RbTmW2O8 in C2/c
functional: HSE06
remark: 4f levels left out
theoretical minimum direct energy gap: 5.16 eV

Ta₃AlC₂ MAX phase
functional: r2SCAN with spin-orbit coupling
E_inv (r2SCAN, negative for inverted bands): -3.45 eV

LiYS2 in R-3m
functional: HSE06
theoretical Eg: 2.90 eV

TiGaAl in I4₁/amd
functional: r2SCAN
bulk modulus: 117 GPa